crystal, space group, system, method, result
gaseous SiCpF⁺, -, "doublet, cation of: (cyclopentadienyl)fluorosilicon", ωB97X-D3(BJ), shortest Si-C distance (center to ligand) 2.058 Å; longest Si-C distance (center to ligand) 2.198 Å; Si-F distance 1.588 Å; Cp-Si-F angle 138 degrees
gaseous SiCpMe3, -, name: (cyclopentadienyl)trimethylsilane, ωB97X-D3(BJ), shortest Si-C distance (center to ligand) 1.873 Å; longest Si-C distance (center to ligand) 3.575 Å; smallest C-Si-C angle 109 degrees; largest C-Si-C angle 110 degrees; smallest C-Si-Cp angle 86 degrees; largest C-Si-Cp angle 119 degrees
SiC, No. 186, "polytype 4H, tensile axis [10-10], other σ_ij = 0", r²SCAN, "shortest Si-C distance (among the unstrained crystal's neighbours, at the highest stress) 1.87 Å; longest Si-C distance (among the unstrained crystal's neighbours, at the highest stress) 2.22 Å"
gaseous SiCpH2, -, name: (cyclopentadienyl)dihydridosilicon, ωB97X-D3(BJ), shortest Si-C distance (center to ligand) 1.913 Å; longest Si-C distance (center to ligand) 3.466 Å; Si-H distance (center to ligand) 1.495 Å; smallest Cp-Si-H angle 82 degrees; largest Cp-Si-H angle 121 degrees; H-Si-H angle 110 degrees
gaseous Si(allyl)H3, -, name: (allyl)silane, ωB97X-D3(BJ), shortest Si-C distance (center to ligand) 1.884 Å; longest Si-C distance (center to ligand) 3.724 Å; Si-H distance (center to ligand) 1.486 Å; H-Si-H angle 109 degrees; smallest H-Si-allyl angle 91 degrees; largest H-Si-allyl angle 136 degrees